First-principles data

Co₅Fe (space group P3̄m1, no. 164); r2SCAN meta-GGA; density ρ 8.73 g/cm^3; energy above the lowest-energy combination of other phases 9 meV per atom; cohesion energy 4.78 eV atom⁻¹; Fermi-level density of states 0.76 per eV per atom
Zr2TcCo (space group Fm-3m); r2SCAN meta-GGA; density ρ 8.25 g/cm^3; energy above the lowest-energy combination of other phases -12 meV per atom; cohesion energy 5.98 eV atom⁻¹; Fermi-level density of states 0.43 per eV per atom
Ti3In2N (space group P4132); r2SCAN meta-GGA; density ρ 6.97 g/cm^3; energy above the lowest-energy combination of other phases 201 meV per atom; cohesion energy 4.63 eV atom⁻¹; Fermi-level density of states 0.57 per eV per atom
Ti₃GeO₈ (space group I4̄2m, no. 121); r2SCAN meta-GGA; density ρ 4.97 g/cm^3; energy above the lowest-energy combination of other phases 110 meV per atom; cohesion energy 6.23 eV atom⁻¹
Fe₄Mn (space group Fmmm, no. 69); revTPSS; density ρ 8.54 g/cm^3; Fermi-level density of states 0.97 per eV per atom
Fe₃Mn₃Si₂B (space group P6̄2m, no. 189); r2SCAN meta-GGA; density ρ 6.58 g/cm^3; energy above the lowest-energy combination of other phases 19 meV per atom; cohesion energy 4.67 eV atom⁻¹; Fermi-level density of states 0.63 per eV per atom
NiCaGe₂ (space group Cmcm, no. 63); r2SCAN meta-GGA; density ρ 5.57 g/cm^3; energy above the lowest-energy combination of other phases -12 meV per atom; cohesion energy 4.19 eV atom⁻¹; Fermi-level density of states 0.42 per eV per atom
Tm3Fe2Ge3 (space group Cmcm); DFT (PBEsol); density ρ 9.75 g/cm^3; energy above the lowest-energy combination of other phases 5 meV per atom; Fermi-level density of states 0.54 per eV per atom
Na3Nb4O12 (space group P1); r2SCAN meta-GGA; density ρ 4.38 g/cm^3; energy above the lowest-energy combination of other phases 80 meV per atom; cohesion energy 5.94 eV atom⁻¹; Fermi-level density of states 0.19 per eV per atom
BiLaSe (space group P4/nmm, no. 129); r2SCAN meta-GGA; density ρ 7.94 g/cm^3; energy above the lowest-energy combination of other phases -61 meV per atom; cohesion energy 4.57 eV atom⁻¹; Fermi-level density of states 0.08 per eV per atom
AlZnAsS (space group R3m, no. 160); r2SCAN+rVV10; density ρ 3.93 g/cm^3; energy above the lowest-energy combination of other phases 4 meV per atom; cohesion energy 3.68 eV atom⁻¹
Sc₄Ge₃ (space group I4̄3d, no. 220); r2SCAN meta-GGA; density ρ 4.69 g/cm^3; energy above the lowest-energy combination of other phases -3 meV per atom; cohesion energy 4.89 eV atom⁻¹; Fermi-level density of states 0.11 per eV per atom